Within PBEsol, Ni3Zn2As (space group R-3m) is found to have a ΔEf of -0.19 eV/atom.

Li2Al (space group Cmcm) was studied in SevenNet-0 (machine-learned potential), where its ΔEf equals -0.16 eV/atom.

GaAgNi2 (space group I4/mmm) was studied in r2SCAN, where its ΔEf equals -0.05 eV/atom.

ZrInAl2 (space group P4/mmm) was studied in r2SCAN, where its ΔEf equals -0.37 eV/atom.